r2SCAN meta-GGA predicts that carbon substituting for oxygen neighboring carbon substituting for oxygen in monoclinic ZrO2 [P21/c] (charge -2, at a 4-fold site of O and a 3-fold site of O, C1 symmetry, atom: the other of the defect's two C, with 1 C, 4 Zr and 1 O as neighbours) has an Einstein frequency along the stiffest axis (all other atoms fixed) of 814 1/cm, an Einstein-oscillator wavenumber ν̃_E for one atom vibrating along its second-stiffest axis in an otherwise rigid lattice of 721 1/cm and an Einstein wavenumber along the softest principal axis (all other atoms fixed) of 417 1/cm.

PBEsol at r2SCAN's lattice gives an interstitial oxygen atom in 4H-SiC (4H polytype, charge -2, C3v symmetry, atom: the defect's O, with 4 Si as neighbours) (remark: further local modes may be missing) an Einstein frequency along the stiffest axis (all other atoms fixed) of 649 1/cm.

r2SCAN meta-GGA predicts that magnesium substituting for gallium neighboring scandium substituting for gallium in gallium nitride GaN (charge -1, Cs symmetry, atom: the defect's Mg, with 4 N as neighbours) has an Einstein frequency along the stiffest axis (all other atoms fixed) of 401 1/cm, an Einstein-oscillator wavenumber ν̃_E for one atom vibrating along its second-stiffest axis in an otherwise rigid lattice of 400 1/cm and an Einstein wavenumber along the softest principal axis (all other atoms fixed) of 390 1/cm.

RPBE at r2SCAN's lattice gives hafnium substituting for silicon neighboring an interstitial oxygen atom in beta-Si3N4 (charge -2, C1 but nearly Cs symmetry, atom: the defect's O, with 1 Si and 1 Hf as neighbours) an Einstein frequency along the stiffest axis (all other atoms fixed) of 786 1/cm.

r2SCAN meta-GGA gives interstitial C next to interstitial H in diamond cubic Si [Fd-3m] (charge +1, Cs symmetry, atom: the defect's C, with 1 H and 3 Si as neighbours) an Einstein frequency along the stiffest axis (all other atoms fixed) of 908 1/cm, an Einstein-oscillator wavenumber ν̃_E for one atom vibrating along its second-stiffest axis in an otherwise rigid lattice of 729 1/cm and an Einstein wavenumber along the softest principal axis (all other atoms fixed) of 692 1/cm.

r2SCAN meta-GGA gives boron substituting for silicon neighboring an interstitial fluorine atom in alpha-quartz SiO2 (charge -1, C1 symmetry, atom: the defect's F, with 1 Si as neighbours) an Einstein frequency along the stiffest axis (all other atoms fixed) of 633 1/cm, an Einstein-oscillator wavenumber ν̃_E for one atom vibrating along its second-stiffest axis in an otherwise rigid lattice of 291 1/cm and an Einstein wavenumber along the softest principal axis (all other atoms fixed) of 251 1/cm.

r2SCAN meta-GGA predicts that nitrogen substituting for oxygen neighboring nitrogen substituting for oxygen in m-HfO2 (charge +1, at a 3-fold site of O, C1 symmetry, atom: the other of the defect's two N, with 1 N and 2 Hf as neighbours) has an Einstein frequency along the stiffest axis (all other atoms fixed) of 842 1/cm, an Einstein-oscillator wavenumber ν̃_E for one atom vibrating along its second-stiffest axis in an otherwise rigid lattice of 579 1/cm and an Einstein wavenumber along the softest principal axis (all other atoms fixed) of 346 1/cm.

r2SCAN meta-GGA predicts that an interstitial hydrogen atom neighboring an interstitial hydrogen atom in HfSiO4 [I41/amd] (charge -2, C2 symmetry, atom: one of the defect's two H, with 2 Si as neighbours) has an Einstein frequency along the stiffest axis (all other atoms fixed) of 2052 1/cm, an Einstein-oscillator wavenumber ν̃_E for one atom vibrating along its second-stiffest axis in an otherwise rigid lattice of 1358 1/cm and an Einstein wavenumber along the softest principal axis (all other atoms fixed) of 1015 1/cm.

r2SCAN meta-GGA predicts that phosphorus substituting for silicon neighboring an interstitial hydrogen atom in sinoite (Si2N2O) (charge -2, C1 symmetry, atom: the defect's H, with 1 N as neighbours) (remark: may depend on the cell's size and k-points) has an Einstein frequency along the stiffest axis (all other atoms fixed) of 2449 1/cm, an Einstein-oscillator wavenumber ν̃_E for one atom vibrating along its second-stiffest axis in an otherwise rigid lattice of 1307 1/cm and an Einstein wavenumber along the softest principal axis (all other atoms fixed) of 937 1/cm.

r2SCAN meta-GGA gives carbon substituting for oxygen neighboring carbon substituting for oxygen in cubic In2O3 (charge +4, C1 symmetry, atom: the defect's C nearest to O, with 2 O and 1 C as neighbours) (remark: further local modes may be missing) an Einstein frequency along the stiffest axis (all other atoms fixed) of 1183 1/cm, an Einstein-oscillator wavenumber ν̃_E for one atom vibrating along its second-stiffest axis in an otherwise rigid lattice of 1026 1/cm and an Einstein wavenumber along the softest principal axis (all other atoms fixed) of 694 1/cm.

r2SCAN meta-GGA gives Be on Al's site next to Mg on Al's site in wurtzite AlN [P63mc] (charge 0, C1 symmetry, atom: the defect's Be, with 3 N as neighbours) an Einstein frequency along the stiffest axis (all other atoms fixed) of 646 1/cm, an Einstein-oscillator wavenumber ν̃_E for one atom vibrating along its second-stiffest axis in an otherwise rigid lattice of 592 1/cm and an Einstein wavenumber along the softest principal axis (all other atoms fixed) of 427 1/cm.

r2SCAN meta-GGA gives P on In's site in zinc-blende InP [F-43m] (charge +2, Td symmetry, atom: the defect's P, with 4 P as neighbours) (remark: further local modes may be missing) an Einstein frequency along the stiffest axis (all other atoms fixed) of 320 1/cm, an Einstein-oscillator wavenumber ν̃_E for one atom vibrating along its second-stiffest axis in an otherwise rigid lattice of 320 1/cm and an Einstein wavenumber along the softest principal axis (all other atoms fixed) of 320 1/cm.

r2SCAN meta-GGA gives F on O's site next to interstitial H in β-Ga2O3 [C2/m] (charge 0, at a 3-fold site of O, C1 symmetry, atom: the defect's H, with 2 Ga as neighbours) an Einstein frequency along the stiffest axis (all other atoms fixed) of 1815 1/cm, an Einstein-oscillator wavenumber ν̃_E for one atom vibrating along its second-stiffest axis in an otherwise rigid lattice of 1313 1/cm and an Einstein wavenumber along the softest principal axis (all other atoms fixed) of 1005 1/cm.

r2SCAN meta-GGA predicts that carbon substituting for oxygen neighboring carbon substituting for oxygen in ordered Hf0.5Zr0.5O2 [Pc] (polar orthorhombic phase, Hf and Zr in alternate (001) planes, charge 0, at a 4-fold site of O, C1 symmetry, atom: one of the defect's two C, with 1 C, 2 Zr, 2 Hf and 2 O as neighbours) has an Einstein frequency along the stiffest axis (all other atoms fixed) of 1022 1/cm, an Einstein-oscillator wavenumber ν̃_E for one atom vibrating along its second-stiffest axis in an otherwise rigid lattice of 679 1/cm and an Einstein wavenumber along the softest principal axis (all other atoms fixed) of 398 1/cm.

r2SCAN meta-GGA predicts that carbon substituting for aluminum neighboring an interstitial hydrogen atom in sapphire (Al2O3) (charge +2, C1 symmetry, atom: the defect's H, with 1 O as neighbours) (remark: may depend on the cell's size and k-points) has an Einstein frequency along the stiffest axis (all other atoms fixed) of 2791 1/cm, an Einstein-oscillator wavenumber ν̃_E for one atom vibrating along its second-stiffest axis in an otherwise rigid lattice of 1286 1/cm and an Einstein wavenumber along the softest principal axis (all other atoms fixed) of 1095 1/cm.

r2SCAN meta-GGA predicts that an interstitial hydrogen atom neighboring an interstitial hydrogen atom in cuprite (Cu2O) (charge 0, C1 symmetry, atom: the defect's H nearest to O, with 1 O as neighbours) (remark: the structure may be metastable in r2SCAN; the defect has a further local mode, which wasn't calculated) has an Einstein frequency along the stiffest axis (all other atoms fixed) of 3272 1/cm, an Einstein-oscillator wavenumber ν̃_E for one atom vibrating along its second-stiffest axis in an otherwise rigid lattice of 909 1/cm and an Einstein wavenumber along the softest principal axis (all other atoms fixed) of 529 1/cm.

r2SCAN meta-GGA predicts that nitrogen substituting for oxygen neighboring nitrogen substituting for oxygen in indium gallium zinc oxide InGaZnO4 [P2/m] (Ga and Zn ordered in rows, charge +3, C1 symmetry, atom: the other of the defect's two N, with 1 N and 1 Ga as neighbours) (remark: further local modes may be missing) has an Einstein frequency along the stiffest axis (all other atoms fixed) of 1324 1/cm, an Einstein-oscillator wavenumber ν̃_E for one atom vibrating along its second-stiffest axis in an otherwise rigid lattice of 497 1/cm and an Einstein wavenumber along the softest principal axis (all other atoms fixed) of 234 1/cm.

r2SCAN meta-GGA gives B on N's site next to interstitial H in h-BN [P63/mmc] (at the measured lattice, charge +1, Cs symmetry, atom: the defect's H, with 2 B as neighbours) an Einstein frequency along the stiffest axis (all other atoms fixed) of 2044 1/cm, an Einstein-oscillator wavenumber ν̃_E for one atom vibrating along its second-stiffest axis in an otherwise rigid lattice of 1856 1/cm and an Einstein wavenumber along the softest principal axis (all other atoms fixed) of 708 1/cm.

PBEsol at r2SCAN's lattice predicts that substitutional magnesium neighboring substitutional nitrogen in cubic diamond (C) (charge +1, C3v symmetry, atom: the defect's N, with 3 C and 1 Mg as neighbours) has an Einstein frequency along the stiffest axis (all other atoms fixed) of 941 1/cm.